Calculated properties

orthorhombic perovskite RuSrO₃ by Meep, on r2SCAN → wire-grid extinction ratio at 365 nm 16.5 dB, wire-grid transmittance at 365 nm 67 %
PbCu2O2 (space group C2/c) by r2SCAN+U+rVV10 → magnetic moment 0.00 μB/atom
Ti₈Pb₈O₂₃ (space group No. 6) by r²SCAN → volume 13.5 Å³/atom
Li4Mg (space group R-3m) by r²SCAN → formation energy -0.01 eV/atom
Sc₅As₂Se₄ (space group No. 12) by r2SCAN+rVV10, from the Fermi surface → mean plasma frequency 2.93 eV
BaLi₃P₂ (space group No. 12) by r2SCAN+rVV10 → density 3.13 g/cm³, energy above competing phases 5 meV/atom, cohesive energy 3.33 eV/atom
SnMgAsP (space group No. 24), (211) face by r2SCAN+rVV10 → surface energy 0.90 J/m2
CdInSbTe (space group R3m) by strained cells' stresses (r2SCAN+rVV10) → longitudinal modulus, as AMSET was given it 68 GPa
Cu11V6O26 (space group P-1) by r2SCAN+U, with PBEsol+U's ε∞ → highest vibration at Γ, with the longitudinal shift 995 cm⁻¹, largest principal refractive index 2.48
Bi4CdTe7 (space group P-3m1) by r2SCAN's bands fitted to HSE06's (with spin-orbit coupling) → band gap of the bands used, in HSE06 with spin-orbit coupling 0.13 eV
A15 AuNb₃, (211) face by r²SCAN → work function 4.03 eV
Y6TaO12 (space group R-3) by r²SCAN → largest atomic moment 0.16 μB, magnetisation 0.05 T, size of the spin polarisation at Fermi level 100 %, lead of parallel spins over the best other order 15 meV per magnetic atom
pyrochlore Sn₂Tm₂O₇ by r²SCAN (remark: 4f moments left out) → magnetic moment 0.00 μB/atom
NaP (space group No. 19) by HSE06 → calculated band gap 1.59 eV
SnZrO₃ (space group No. 148) by r2SCAN+U+rVV10 → formation energy -2.73 eV/atom
PbHo₄C₃ (space group No. 194) by r²SCAN (remark: 4f moments left out) → magnetic moment 0.00 μB/atom
LaPd3S4 (space group Pm-3n), (211) surface by r²SCAN → surface energy 0.81 J/m2
Nb₂Ti₂C₃ (space group No. 12) by phonons alone in r2SCAN, at 300 K → mean free path of electrons at 300 K in r2SCAN 7.7 nm
CoMn2O4 (space group I41/amd), temperature: 300, mass of: O, mass: 55.0 by Boltzmann equation in r2SCAN+U, with O's mass set to 55 (remark: without scattering by spins) → lattice thermal conductivity along b at 300 K by the Boltzmann equation in r2SCAN+U, with one element's mass changed 16.35 W/(m K), lattice thermal conductivity along c at 300 K by the Boltzmann equation in r2SCAN+U, with one element's mass changed 9.73 W/(m K)
Ti2V2O7 (space group P-1) by r2SCAN+U → volume 10.5 Å³/atom
Sc2TiO5 (space group Cmcm), temperature: 300 by HSE06 → lattice thermal conductivity along c at 300 K by the Boltzmann equation in HSE06 9.78 W/(m K)
Cd₅Se₄S (space group No. 160) by HSE06 → calculated band gap 1.51 eV
Al₄CON₂ (space group No. 31) by r²SCAN → electrons' distance to the next band at their edge 1.46 eV, holes' least distance to the next band, among the states near their edge 0.30 eV, hole mass in the lightest direction 1.01 mₑ, hole mass in the heaviest direction 1.90 mₑ, distance from the holes' edge to the other spin's 0.00 eV, holes' distance to the next band at their edge 0.47 eV
SnOHCl (space group No. 12) by DD-r2SCANH with spin-orbit coupling → calculated band gap 4.03 eV
AlCdSbTe (space group No. 160) by strained cells' levels (r2SCAN, without spin-orbit coupling) → electrons' deformation potential 5.0 eV
In₂NiGeO₆ (space group No. 14) by Meep, on r2SCAN+U with the gap of HSE06 → wire-grid extinction ratio at 248 nm 6.7 dB, wire-grid transmittance at 248 nm 78 %
Pb₁₂Cs (space group No. 139) by r²SCAN → volume 34.0 Å³/atom
Rh₃Fe (space group No. 194) by r²SCAN → density 11.25 g/cm³, energy above competing phases 20 meV/atom, states at Fermi level 0.70 per eV per atom
In₂Rh₃Y (space group No. 164) by r²SCAN → resistivity at 300 K of a square wire 8 nm wide in r2SCAN, with any correction for spin-orbit coupling 40.9 μΩ cm, Drude lifetime of the electrons at 300 K in r2SCAN, with any correction for spin-orbit coupling 32.9 fs, phonon-limited resistivity at 77 K by Ziman's formula in r2SCAN, with any correction for spin-orbit coupling 3.10 μΩ cm, plasma energy in r2SCAN, with any correction for spin-orbit coupling 2.90 eV, rise of the phonon-limited resistivity with temperature at 300 K 0.354 % per K, ratio of the highest to the lowest resistivity by direction in r2SCAN, with any correction for spin-orbit coupling 2.29
In₂SrP₂ (space group No. 194) by HSE06 → calculated least direct gap 1.02 eV, calculated band gap with spin-orbit coupling 1.02 eV
Mn₂Er₂C₃ (space group No. 12) by r2SCAN+DMFT at 600 K with a fixed double counting, paramagnetic, from the conductivity under 0.5 eV → plasma energy of the conductivity under 0.5 eV by DMFT 3.29 eV
ZnAl2GeN4 (space group Pmn21) by G0W0 with spin-orbit coupling → calculated band gap 4.87 eV